DFT results

CrNiSb₂ (#164) was studied in r²SCAN, where its imaginary dielectric function ε_2 (interband only) at 0.5 eV equals 81, its imaginary dielectric function ε_2 (interband only) at 0.75 eV equals 49, its imaginary dielectric function ε_2 (interband only) at 1 eV equals 29, its imaginary dielectric function ε_2 (interband only) at 1.25 eV equals 25, its imaginary dielectric function ε_2 (interband only) at 1.5 eV equals 24 and its imaginary dielectric function ε_2 (interband only) at 2 eV equals 19.
CdP2 (P21/c) was studied in r²SCAN, where its electron effective mass m* equals 0.28 m_e.
Within r²SCAN, K₂EuIO₆ (#225) is found to have an energy above the convex hull of 0.0 meV/atom, a cohesion energy of 3.91 eV atom⁻¹, a density of 5.21 g/cm³ and a spin-orbit-corrected formation energy per atom of -1.695 eV atom⁻¹.
Within HSE06, BiNiNbO5 (P-1) is found to have a calculated minimum direct band gap of 4.46 eV and a calculated E_g (with SOC) of 4.13 eV.
Within r²SCAN, CeScSi (#139) is found to have an electric field gradient V_zz at Sc of 2.04 ×10²¹ V/m², an EFG asymmetry parameter η at the Sc site of 0.62, a magnitude of the Sc quadrupole coupling constant of 10.9 MHz, a highest-frequency Sc NQR line of 2.23 MHz, an electric field gradient V_zz at Si of -0.29 ×10²¹ V/m² and an EFG asymmetry parameter η at the Si site of 0.00.
Ta₅GaSi₂ (#140) was studied in r²SCAN, where its density of states at the Fermi level equals 0.20 per eV per atom.
Bi₆NbO₁₂ (#148) was studied in r²SCAN (remark: metallic, and in good metals electrons carry most of the heat), where its B/G equals 2.54, its v_l equals 3.64 km s⁻¹, its shear sound velocity equals 1.85 km s⁻¹, its Debye sound velocity v_D equals 2.07 km s⁻¹, its characteristic Debye temperature Θ equals 249 K and its minimum lattice thermal conductivity equals 0.66 W/m·K.
C15H10N4O2 (P-1) was studied in r2SCAN+rVV10, where its electron effective mass m* equals 9.30 m_e.